r²SCAN+rVV10 gives the band of the symmetric N-H stretch of weakly hydrogen-bonded NH2 bonded to Ga (6 modes per cell) on saturated GaN(10-10) with one Ga–NH2 bond per topmost Ga and one N–H bond per topmost N (in-plane cell area of 1.0 nm²) a harmonic wavenumber (intensity-weighted mean) of 3390 cm-1 and a harmonic wavenumber with D in place of H of 2456 cm-1.
scalar-relativistic r²SCAN gives a neutral Sb atom interacting with a neutral Re atom in vacuum (lowest-lying state found, central collision (b = 0), energy in the centre-of-mass frame) (remark: not checked against measurements; lacks spin-orbit coupling, which matters here) a distance of closest approach (at 1 eV) of 1.998 Å, a distance of closest approach (at 3 eV) of 1.914 Å, a distance of closest approach (at 10 eV) of 1.752 Å, a distance of closest approach (at 30 eV) of 1.540 Å and a distance of closest approach (at 100 eV) of 1.254 Å.
PBEsol predicts that Ga-doped antipolar orthorhombic Pbca Hf0.5Zr0.5O2 with 6.25% Ga on the cation sites and 1.56% charge-compensating O vacancies on the O sites (coherent with the (111) plane of the polar phase at 0% biaxial strain, in its own most stable orientation, one SQS supercell (Hf15Zr15Ga2O63)) (remark: not checked against measurements) has a computed band gap (counting any defect levels) of 3.64 eV.
ωB97M-V/SMD//B3LYP-D4 gives the aqueous oxidation of the Si-Si bond of Si(SiH3)2(OH)-SiH3 (a cluster model of silicon) by HO2⁻ (3 further explicit waters, etchant at 1 mol/L, multistep oxidation) (remark: this method missed its lab check) an electronic energy of the reactant complex relative to the separated reactants of -71.6 kJ/mol, an electronic energy of the first transition state relative to the separated reactants (Si-O forms) of -47.4 kJ/mol, an electronic energy of the intermediate relative to the separated reactants (adduct) of -62.9 kJ/mol, an electronic energy of the second transition state relative to the separated reactants (Si-O forms, Si-Si breaks, O-O breaks and H transfer) of -47.5 kJ/mol and an electronic energy of the product complex relative to the separated reactants of -590.6 kJ/mol.
LDA on r²SCAN+rVV10 geometries gives a shorted capacitor of polar (Pca21) Hf0.5Zr0.5O2 (111) between Ru(0001) electrodes (6 cation planes thick, ordered alloy, hcp Ru strained to fit the film, abrupt single-domain model, polarization counted from cubic fluorite, with 1/2 N added for each outermost cation at its top interface, polarized away from the top interface) (remark: not checked against measurements) an out-of-plane electric field in the film (negative if it opposes the polarization) of -0.5 MV/cm.
HSE06 predicts that Mg at an interstitial site in beta-SiC (atoms exchanged with reservoirs of the pure elements) (remark: a lower state may be missing; not checked against measurements) has a formation energy with Fermi level in mid gap of 4.69 eV, a most stable charge with Fermi level in mid gap of 2 e and a formation energy with Fermi level at valence band top (charge +2) of 2.46 eV.
r²SCAN with semicore states gives an O atom (bonded to 1 In, 1 Ga and 1 Zn at 1.85 to 2.14 Å) in amorphous In-Ga-Zn-O (In:Ga:Zn = 4:2:3) (defect-free quenched configuration #3) (remark: such values missed their lab check; a learned potential made the glass) a quadrupole coupling C_Q of ¹⁷O of 4.53 MHz.
rev-vdW-DF2 predicts that adsorbed NH2 on Ni–Si-terminated NiSi(010) (lattice constants ordered b < a < c) has a shortest bond from adsorbate N to surface Si of 1.94 Å and a N-H bond length within the adsorbate of 1.03 Å.
ωB97M-V//ωB97X-D3(BJ) predicts that gaseous GeBr3I (name: tribromoiodogermane) (remark: not checked against measurements) has an adiabatic ionization energy of 9.72 eV and an adiabatic electron affinity of 2.43 eV.
r²SCAN+rVV10 gives a shorted MIM capacitor with a wurtzite AlN(0001) dielectric and Al(111) electrodes (8 cation planes thick, fcc Al strained to fit the film, abrupt single-domain model, polarized from bottom to top, with one N moved from the film's outermost layer into the electrode at the bottom interface, one per 58 Å², neutral cell) (remark: not checked against measurements; an electrode reconstructed) a distance from the emptied site to the nearest N (after relaxation) of 2.94 Å, a distance from the emptied site to the nearest Al (after relaxation) of 1.77 Å and a distance from the moved N to the nearest Al (after relaxation) of 1.89 Å.
r2SCAN predicts that an In atom (bonded to 5 O; to 6 O without the defect; 2.42 Å from the defect) at an O vacancy (charge +2; the missing O was bonded to 1 In, 1 Ga and 2 Zn; nearest metals Zn at 2.2 Å, Zn at 2.4 Å, In at 2.4 Å, Ga at 3.0 Å and In at 3.6 Å) in amorphous InGaZnO4 (remark: not checked against measurements; a learned potential made the glass; includes a lasting rearrangement of the glass; without the cell's charged background, about 0.2 eV higher per unit of positive charge; with the core hole its sign may differ) has an initial-state In 1s binding-energy shift (relative to its element's mean in the defect-free film) of 0.36 eV and an initial-state In 1s binding-energy shift (relative to the same atom without the defect) of 0.23 eV.
harmonic transition-state theory on r²SCAN+rVV10//rev-vdW-DF2 predicts that the reaction MoH(Cp)* → MoH* + (Cp)* on Si-terminated tetragonal MoSi2(112) (remark: the same calculation in rev-vdW-DF2 missed its lab check on barriers; the surface itself rearranges; no saddle, and the path may rise further) has a log10 of the backward rate constant in s⁻¹ (300 °C, per site at unit coverages) of 12.6.
HSE06 gives a •N≡Ga3 center near the interface of Al2SiO5 on GaN(0001) (1.3 Å from the Al2SiO5/N-face GaN(000-1) interface (interface 2), on the GaN side) (remark: one site in one model; this method failed its lab check on Si and SiC) a transition level above valence band of GaN (0/-1) of 1.34 eV.
HISS gives regular silicon-oxygen bond near the interface of amorphous SiO2 on amorphous InGaZnO4 (0.4 Å into the amorphous InGaZnO4 from interface 1, total charge 0, reaction: among the atoms of Si-O + a free H atom, a step that breaks In-O, In-O and Zn-O and forms In-O, Zn-O, Zn-O and O-H) (remark: one path at one site in one model; not checked against measurements) an energy of the initial state relative to the neutral site alone and a free H atom of 0.49 eV.
ωB97M-V//ωB97X-D3(BJ) gives gaseous MoHCl2⁺ (cation of: dichlorohydridomolybdenum) a ground-state spin multiplicity of 3.
r²SCAN+rVV10 predicts that an individual magnesium atom adsorbed on Si(111) whose outermost atoms are each terminated by one hydrogen atom (adsorption only, no surface reaction) (remark: this method missed its lab check) has a binding energy against the free atom (positive if bound) of 0.11 eV.